Calculated properties

Formula & System & Method & Remark & ⁷⁵As isotropic hyperfine coupling constant a$_{iso}$ [MHz] & Axial hyperfine interaction parameter b for ⁷⁵As (where A∥ = a + 2b) [MHz] \\
\hline
zincblende gallium monoarsenide & N-on-As substitution paired with a Ga vacancy defect (N$_{\mathrm{As}}$–v$_{\mathrm{Ga}}$), charge -1, spin 1, about Cs symmetry, nucleus: As with 3 Ga at 2.44 to 2.47 Å, 3.61 Å from the atom with the most spin & r2SCAN on HSE06 geometries & the isotropic part lacks core polarization; in a test radical the isotropic part was over 25% off the all-electron value & 225 & 37.0 \\